Compound	Case	Theory	Remark	Result
amorphous gallium-zinc oxide (2:1 Ga:Zn)	O atom (bonded to 3 Ga at 1.81 to 1.95 Å), defect-free, quenched sample 3	HSE06 on r²SCAN geometries	such values missed their lab check; a learned potential made the glass	quadrupole coupling C_Q of ¹⁷O 4.20 MHz
amorphous indium-zinc oxide (2:1 In:Zn)	O atom (bonded to 4 In; 3.16 Å from the defect) at an O vacancy holding one H (charge +1; as H on metal; the missing O was bonded to 3 In; nearest metals In at 2.0 Å, In at 2.3 Å, In at 2.4 Å, In at 3.1 Å and In at 3.2 Å)	LAK on r²SCAN geometries	such values missed their lab check; a learned potential made the glass; the structure isn't a minimum in HSE06	quadrupole coupling C_Q of ¹⁷O 3.05 MHz
a-InGaZnO4 obtained at a quenching rate of 270 K ps⁻¹	O atom (bonded to 3 Zn; to 1 In and 3 Zn without the defect; 2.92 Å from the defect) at an O vacancy with one H 3.5 Å away (charge -1; as H on metal; the missing O was bonded to 1 In and 3 Zn; the metals nearest to the vacant site are In at 1.6 Å, In at 1.8 Å, Zn at 2.0 Å, Zn at 3.6 Å and In at 3.9 Å)	HSE06 on r²SCAN geometries	such values missed their lab check; a learned potential made the glass; metals trap two of the electrons, and in HSE06 such forms are almost never as stable as charge +1; includes a lasting rearrangement of the glass	quadrupole coupling C_Q of ¹⁷O 4.94 MHz
amorphous indium-gallium oxide (1:2 In:Ga)	O atom (bonded to 1 In and 2 Ga at 1.87 to 2.15 Å), defect-free, quenched sample 5	DFT (r2SCAN)	such values missed their lab check; a learned potential made the glass	quadrupole coupling C_Q of ¹⁷O 5.52 MHz; field-gradient asymmetry η 0.44
amorphous In-Ga-Zn oxide (In:Ga:Zn = 1:1:4)	O atom (bonded to 1 In, 1 Ga and 1 Zn; 3.84 Å from the defect) at an O vacancy with one H 2.1 Å away (charge -1; as H on metal; the missing O was bonded to 1 Ga and 2 Zn; the metals nearest to the vacant site are Ga at 1.5 Å, Zn at 1.6 Å, Zn at 1.9 Å, Ga at 3.3 Å and Zn at 3.4 Å)	LAK on r²SCAN geometries	such values missed their lab check; a learned potential made the glass; it may ionize in a larger cell; metals trap two of the electrons, and in HSE06 such forms are almost never as stable as charge +1	quadrupole coupling C_Q of ¹⁷O 4.83 MHz
amorphous mixed oxide of indium, gallium and zinc in the atomic proportions 1:4:1	O atom (bonded to 1 In and 2 Ga; 3.46 Å from the defect) at interstitial H (charge -1; as a hydroxyl; nearest metals Ga at 2.5 Å, Ga at 2.6 Å, In at 2.8 Å, Ga at 2.8 Å and Ga at 3.6 Å)	HSE06 on r²SCAN geometries	such values missed their lab check; a learned potential made the glass; metals trap two of the electrons, and in HSE06 such forms are almost never as stable as charge +1	quadrupole coupling C_Q of ¹⁷O 4.86 MHz
amorphous In-Ga oxide (In:Ga = 1:5)	O atom (bonded to 3 Ga; 2.26 Å from the defect) at an O vacancy (charge +2; the missing O was bonded to 1 In and 2 Ga; nearest metals In at 1.9 Å, Ga at 2.0 Å, Ga at 2.6 Å, Ga at 2.7 Å and In at 3.3 Å)	LAK on r²SCAN geometries	such values missed their lab check; a learned potential made the glass; includes a lasting rearrangement of the glass	quadrupole coupling C_Q of ¹⁷O 5.94 MHz
amorphous indium-zinc oxide (1:5 In:Zn)	O atom (bonded to 1 In and 3 Zn; 3.16 Å from the defect) at an O vacancy (charge 0; the missing O was bonded to 1 In and 3 Zn; nearest metals Zn at 1.6 Å, Zn at 2.1 Å, Zn at 2.3 Å, In at 2.6 Å and Zn at 3.3 Å)	LAK on r²SCAN geometries	such values missed their lab check; a learned potential made the glass; the sign means little, as η is near 1	quadrupole coupling C_Q of ¹⁷O 1.04 MHz